We ran PBEsol on HSE06 geometries on Au incorporated on the Si sublattice in α-quartz silica (charge +1, spin 1, about C1 symmetry, nucleus: Si with 4 O at 1.60 to 1.67 Å, 3.2 Å from the atom with the most spin, mean of 2 alike) and found that its Voronoi spin population of the atom is -0.002 electrons.

We ran r2SCAN on HSE06 geometries on a vacant Hf site in polar orthorhombic hafnium oxide (Pca21, orthorhombic) (charge -3, spin 1/2, about C1 symmetry, nucleus: Hf with 7 O at 2.02 to 2.24 Å, 2.11 Å from the atom with the most spin) (remark: this charge is never the stable one; the electron may be partly the host's own) and found that its Voronoi spin population of the atom is -0.011 electrons.

We ran DFT-HSE06 on an interstitial C atom in diamond cubic silicon (Fd-3m, cubic) (charge +1, spin 1/2, about C2v symmetry, nucleus: Si with 4 Si at 2.34 to 2.36 Å, 5.32 Å from the atom with the most spin, mean of 4 alike) and found that its Voronoi spin population of the atom is 0.011 electrons, its net s-electron spin within the atom's projector augmented-wave sphere is 0.001 electrons and its l = 1 component of the spin population in the atom's PAW sphere is 0.004 electrons.

When a native C interstitial in 3C-silicon carbide (F-43m, cubic) (3C polytype, charge 0, spin 1, about D2d symmetry, nucleus: Si with 4 C at 1.78 to 1.89 Å, 1.78 Å from the atom with the most spin, mean of 4 alike) is calculated with PBEsol on HSE06 geometries (remark: not a gapped ground state in this method), the Voronoi spin population of the atom is 0.052 electrons.

When interstitial Au in beta-Si3N4 (P63/m) (charge 0, spin 1/2, about C3h symmetry, nucleus: Si with 4 N at 1.73 to 1.77 Å, 2.7 Å from the atom with the most spin, mean of 3 alike) is calculated with r2SCAN on HSE06 geometries, the Voronoi spin population of the atom is 0.012 electrons.

When a vacancy of Ge next to interstitial F in zinc-blende SiGe (F-43m) (an ordered alloy, charge -1, spin 1, about Cs symmetry, nucleus: Ge with 3 Si at 2.39 to 2.42 Å, with the most spin, mean of 3 alike) is calculated with DFT-HSE06, the Voronoi spin population of the atom is 0.323 electrons, the net s-electron spin within the atom's projector augmented-wave sphere is 0.065 electrons and the l = 1 component of the spin population in the atom's PAW sphere is 0.140 electrons.